Computed values

We ran r²SCAN on the (100) surface of BiCuPdS3 (P212121) (ending in Bi over half a plane of S, Bi, Cu, 2 Pd, Cu and 6 S) and found that its direction-averaged surface stress (tensile positive) is -0.1 N/m.
When Bi on Sb's site in BiSb7Te12 (C2/m) (site 8j at 0.15 0.38 0.19, in the growth that favours it most) is calculated with r2SCAN+rVV10 with HSE06 band edges, the charge-state 0 formation energy (EF at the VB maximum) is 0.00 eV.
We ran r²SCAN on the (201) facet of Mg2Te3O8 (C2/c) (top layer Te (out of MgTe), then O, O, O, O, Mg (out of MgTe), Te, MgTe, O, O, O, O, O, O, O, O, MgTe and Te) and found that its offset of the empty surface band minimum below the bulk CBM is 0.15 eV and its direction-averaged surface stress (tensile positive) is -0.2 N/m.
When a neutral S-site vacancy (V_S) in ordered GeSe0.5S0.5 (P21/m) (S-rich) is calculated with r2SCAN+rVV10, the formation energy before geometry optimization is 2.87 eV and the total moment difference (final − initial) is 0.0 μ_B.
We ran r²SCAN on the (332) facet of CaZr(AsO4)2 (I-4m2) (top layer O, then O and 2 O, from the bulk band edges) and found that its conduction band minimum below the vacuum level is 2.98 eV.
When Cl on O's site in ZnSc2O4 (Fd-3m) is calculated with HSE06, the E(+/0) - E_VBM is 4.85 eV and the E_CBM - E(+/0) is 0.03 eV.
When Ba on the K site (Ba_K) in K2ZrGe2O7 (C2/c) (in the growth regime where the defect forms most readily) is calculated with r2SCAN with HSE06 band edges, the charge-state +1 formation energy (EF at the VB maximum) is -3.40 eV and the charge-state -1 formation energy (EF at the VB maximum) is 6.36 eV.
When a vacancy of Ge next to interstitial F in zinc-blende SiGe (F-43m) (an ordered alloy) is calculated with HSE06 (remark: v_Ge–F_i(+1) can rearrange into a lower defect; v_Ge–F_i can rearrange into a lower defect), the net spin magnetic moment ms at defect charge +1 is 0 μ_B.
When an O interstitial (O_i) in Li2GeO3 (Cmc21) is calculated with r2SCAN with HSE06 band edges, the ZPL energy for hole capture by the -1 charge state is 3.24 eV, the Franck–Condon relaxation energy on hole trapping by the -1 charge state is 2.25 eV, the average phonon energy ⟨ħω⟩ for hole trapping at a defect of charge -1 is 27 meV, the Huang–Rhys factor (lower bound) for hole capture in the -1 charge state is 84.6, the classical barrier for nonradiative hole capture in charge state -1 is 0.11 eV and the peak photon energy emitted if hole capture by the -1 charge state is radiative is 0.99 eV.
When a Te-site vacancy (V_Te) in SrCuTeF (P4/nmm) is calculated with r2SCAN with HSE06 band edges (remark: further charges may be stable), the number of singly occupied orbitals in the +2 charge state is 0.00, the number of singly occupied orbitals in the 0 charge state is 0.00, the number of singly occupied orbitals in the -1 charge state is 1 and the number of singly occupied orbitals in the -2 charge state is 0.00.
We ran r²SCAN on the (10-11) facet of Ti5Ga2C3 (R-3m) (top layer Ti, then C, Ga, Ti and Ti) and found that its work function is 3.28 eV.
We ran r²SCAN on the (001) facet of LaPd4Sb (Cmmm) (top layer Pd2Sb, then LaPd2) and found that its work function is 4.78 eV.
When the (100) facet of KSm(SO4)2·H2O (P21/c) (top layer O (out of OH), then O (out of SO), S (out of SO), O, H (out of OH) and O, from the bulk band edges) is calculated with HSE06 (remark: 4f levels left out), the ionization potential is 9.81 eV.
When the (101) facet of Tl2TiO3 (Pnma) (top layer Tl, then Tl and O, from the bulk band edges) is calculated with r²SCAN, the conduction band minimum below the vacuum level is 2.46 eV.
We ran r²SCAN on the (110) facet of A-site-ordered perovskite AgCu3V4O12 (top layer 2 O, then Cu2V2O2) and found that its work function is 5.65 eV.
We ran r²SCAN on Sr4PtZr3O12 (P-1) and found that its E_f is -3.13 eV/atom.
When O vacancy in SrY2O4 (Fd-3m) is calculated with r2SCAN with HSE06 band edges (remark: further charges may be stable), the E(2+/+) - E_VBM is 2.55 eV, the E_CBM - E(2+/+) is 2.73 eV, the E(+/0) - E_VBM is 3.98 eV and the E_CBM - E(+/0) is 1.29 eV.
When Mg on the Al site (Mg_Al) in InAlO3 (P63/mmc) is calculated with HSE06 (remark: further charges may be stable), the E(0/-) - E_VBM is 0.85 eV and the E_CBM - E(0/-) is 3.21 eV.
When the (103) facet of EuRh2P2 (I4/mmm) (top layer Rh, then P) is calculated with r²SCAN, the surface energy γ is 0.85 J/m².
We ran r²SCAN on the (20-1) surface of Ca3Ag3Al (C2/m) (ending in Ca over Ca and Ag) and found that its surface energy γ is 0.59 J/m².
We ran r2SCAN with HSE06 band edges on C on N's site in Zn4P6N12S (I-43m) (in equilibrium with the phases into which the crystal would decompose) and found that its defect formation energy at mid-gap is 1.94 eV.
We ran HSE06 on Al on the Ge site (Al_Ge) in Zn2Ge2As3P (C2) and found that its E(0/-) - E_VBM is 0.02 eV and its E_CBM - E(0/-) is 1.33 eV.
When the (210) facet of NaPrTe2 (Fd-3m) (top layer NaPrTe2, then NaPrTe2, from the bulk band edges) is calculated with r2SCAN+rVV10 (remark: 4f levels left out), the conduction band minimum below the vacuum level is 3.74 eV.
We ran r²SCAN on the (10-11) facet of Hf3NbAl8 (R3m) (top layer a half-occupied layer of Al, then Hf, 3 Al, Hf, Al and Nb) and found that its work function is 4.10 eV.